Calculated properties

Task: estimate the ωB97M-V/SMD//B3LYP-D4 result for the aqueous-phase hydrolysis of the Ge-O linkage by water in the Ge(OH)3-OGe(OH)3 cluster representing GeO2 (3 further explicit waters, in pure water, associative path) (remark: this method missed its lab check; the change with temperature is unreliable).
Answer: Gibbs energy barrier at 80 °C (largest rise from the reactants or any minimum reached first) 61.0 kJ/mol, log10 of the Eyring rate per bond in s⁻¹ (80 °C, in pure water) 3.8, Gibbs energy barrier at 160 °C (largest rise from the reactants or any minimum reached first) 78.3 kJ/mol and log10 of the Eyring rate per bond in s⁻¹ (160 °C, in pure water) 3.5

Task: estimate the ωB97X-D3(BJ) result for gaseous SCl⁻ (singlet, anion of: sulfur monochloride).
Answer: Hirshfeld charge on the S atom -0.68 e and Hirshfeld charge on the Cl atom -0.32 e

Task: estimate the GGA-PBEsol result for interstitial B at the Σ7 (321)[-111] symmetric tilt grain boundary in CsCl-type NiAl (one solute atom per 0.92 nm²) (remark: not checked against measurements).
Answer: segregation energy from an interstitial site in bulk NiAl (negative if bound) (most stable site) -2.72 eV

Task: estimate the HSE06 on r2SCAN geometries result for a Zn atom (bonded to 4 O at 1.97 to 1.99 Å) in a-InGaZnO4 (cooling rate 3 K/ps) (defect-free, quenched sample 1) (remark: such values missed their lab check; a learned potential made the glass).
Answer: quadrupole coupling C_Q of ⁶⁷Zn -18.2 MHz

Task: estimate the rev-vdW-DF2 result for subsurface interstitial O under the Si-terminated Mo3Si(110) surface (1.5 O atoms/nm², most stable site 2.15 to 4.3 Å deep).
Answer: vibrational frequency of O in the fixed host (lowest of three modes) 456 cm⁻¹, vibrational frequency of O in the fixed host (middle of three modes) 566 cm⁻¹ and vibrational frequency of O in the fixed host (highest of three modes) 664 cm⁻¹

Task: estimate the r²SCAN result for ruthenium replacing aluminum at a Σ5 (310)[001] symmetrical tilt boundary in CsCl-structured RuAl (1.18 solute atoms per nm²) (remark: not checked against measurements).
Answer: segregation energy from the same sort of site in bulk RuAl (negative if bound) (most stable site) -0.43 eV

Q: What does transition-state theory on ωB97M-V//r2SCAN+rVV10 with a CCSD(T) cluster correction give for the reaction SiH3* → SiH* + H2(g) (elimination from an adsorbed fragment; the group's H leaves with one of its own H atoms) at the two atoms of one dimer (Ge-SiH3 and Ge-H) on otherwise hydrogen-covered germanium (001)-(2×1) surface (2.56 nm² cell) (remark: not checked against measurements)?
A: The log10 of the rate constant of crossing the barrier in s⁻¹ (300 °C) is -6.4, the log10 of the rate constant of crossing the barrier in s⁻¹ (400 °C) is -3.5 and the log10 of the rate constant of crossing the barrier in s⁻¹ (500 °C) is -1.3.

Q: What does PBEsol ΔSCF on r2SCAN+rVV10 geometries give for a C atom (in C6H16HfN2; bonded to 3 H and C; one of 2 alike) of the adsorbed product of the step O-H* + O-Hf(NEtMe)3* → (O)2Hf(NEtMe)2* + HNEtMe (earlier: Hf(NEtMe)4 binds at O-H and loses NEtMe as HNEtMe) on hydroxylated hexagonal La2O3(0001), with 10.0 OH per nm² (coverage 0.83 per nm²) (remark: not checked against measurements; one of several forms of this termination; the surface is metastable, as it has a lower form; the product may have lower forms; a little less sure, as it converged slowly)?
A: The core-level C 1s binding-energy shift (relative to C bonded to 3 H and C in gaseous Hf(NEtMe)4) is -1.58 eV.

Q: What does r2SCAN-D4//ωB97X-D3(BJ) give for the gas-phase TaF5 + Zn(C2H5)2 ligand-exchange product complex before dissociation into Ta(C2H5)F4 and Zn(C2H5)F (singlet) (remark: not checked against measurements)?
A: The enthalpy at 298 K relative to the separated reactants is -66.1 kJ/mol.

Task: estimate the r2SCAN+rVV10 result for the (100) surface of copper covered by one quarter of a monolayer of iodine (remark: the added element's arrangement is assumed).
Answer: work function 4.48 eV

Task: estimate the transition-state theory on r2SCAN+rVV10 (no better than guessing on published processes) result for the initial uptake of tricarbonyl(cycloheptatriene)molybdenum after the inhibitor bis(dimethylamino)dimethylsilane (100 Pa; a full layer wherever it stays) on bare Mo(110) versus amorphous Si3N4 with 4.3 NH2 and 4.3 NH per nm² (precursor at 10 Pa) (remark: this method missed its lab check on sticking probabilities; first steps on ideal surfaces, not a film's selectivity; one patch of a glass that a learned potential made; the slab has a lower form; this approach missed its lab check on selectivity; uptake on Mo(110) is rough).
Answer: log10 of the uptake rate on Mo(110) over that on Si3N4 (150 °C) 2.5, log10 of the uptake rate on Mo(110) over that on Si3N4 (250 °C) 1.7 and log10 of the uptake rate on Mo(110) over that on Si3N4 (350 °C) 1.1

Task: estimate the r2SCAN+rVV10 result for an orthorhombic (Pca2_1) Hf0.5Zr0.5O2(001) ferroelectric capacitor with Hf(0001) electrodes at zero bias (8 cation planes thick, ordered alloy, hcp Hf strained to fit the film, abrupt single-domain model, polarization counted from cubic fluorite) (remark: not checked against measurements; the electrode is strained by up to 5.1%).
Answer: out-of-plane electric field in the film (negative if it opposes the polarization) 2.2 MV/cm

Task: estimate the scalar-relativistic CCSD(T) result for an isolated pair of neutral Cr and Kr atoms (lowest electronic state found, classical scattering by the repulsive part of the potential, by centre-of-mass energy) (remark: not checked against measurements; less sure, as one determinant describes the pair poorly).
Answer: momentum-transfer cross section (at 100 eV) 4.06 Å², momentum-transfer cross section (at 300 eV) 2.45 Å² and momentum-transfer cross section (at 1000 eV) 1.28 Å²

Task: estimate the rev-vdW-DF2 result for the reaction Ru(EtCp)(dmpd)* → Ru(dmpd)* + (EtCp)* on Ru(0001) precovered with 0.6 (EtCp) per nm² (1.59 nm² cell, dmpd: 2,4-dimethylpentadienyl) (remark: this method missed its lab check on clean surfaces' barriers; any barrier to entering the layer is left out; DFT didn't follow the whole path; the saddle is mainly another motion than the bond's breaking).
Answer: energy of the transition state relative to the gas-phase reactant -0.17 eV

Q: What does transition-state theory on optB88-vdW//r2SCAN+rVV10 give for Mo(CO)6 adsorbed on a full inhibitor layer of methanesulfonic acid (bound by MeSO3H + NH2* → CH3SO3* + NH3; 3.4 per nm²) on a-Si3N4 with 4.3 NH2/nm² and 4.3 NH/nm² (1.16 nm² cell) (remark: not checked against measurements; one patch of a glass that a learned potential made; the slab has a lower form; with estimated vibrations)?
A: The Arrhenius activation energy of molecular desorption (250 °C) is 0.68 eV, the log10 of the rate constant of molecular desorption in s⁻¹ (150 °C) is 8.3, the log10 of the rate constant of molecular desorption in s⁻¹ (250 °C) is 9.9 and the log10 of the rate constant of molecular desorption in s⁻¹ (350 °C) is 10.9.

Q: What does r2SCAN+SOC give for Nb5Se4 (niobium selenide) in No. 87 (r2SCAN structure)?
A: The ballistic conductance per area (across the (001) plane) is 0.437 ×10¹⁵ S/m², the ballistic conductance per area (across the (100) plane) is 0.305 ×10¹⁵ S/m², the ballistic conductance per area (across the (110) plane) is 0.297 ×10¹⁵ S/m², the ballistic conductance per area (across the (101) plane) is 0.429 ×10¹⁵ S/m² and the ballistic conductance per area (across the (111) plane) is 0.417 ×10¹⁵ S/m².